Within transition-state theory on ωB97M-V//r2SCAN+rVV10, the reaction O-H* + Fe(iPr-amd)2 → O-Fe(iPr-amd)* + HiPr-amd (first ligand exchange; iPr-amd = N,N'-diisopropylacetamidinato) on α-cristobalite SiO$_{2}$(101) with 4.9 single Si-OH groups per nm² (surface cell area 1.63 nm²) (remark: r2SCAN+rVV10 missed its lab check on barriers; the products lie above the transition state) is found to have a log10 k (s⁻¹) for barrier crossing from the adsorbed state, 100 °C of 10.1, a log10 k (s⁻¹) for barrier crossing from the adsorbed state, 200 °C of 10.6, a log10 k (s⁻¹) for barrier crossing from the adsorbed state, 300 °C of 11.0 and a log10 k (s⁻¹) for barrier crossing from the adsorbed state, 400 °C of 11.2.